Simulation summary

ZnCdIn4O8 (F-43m) by BLYP (remark: doubtful: it includes the strain energy of another functional's geometry) -> energy of mixing from CdIn2O4 and ZnIn2O4 in the Fd-3m structure 9.575 meV/atom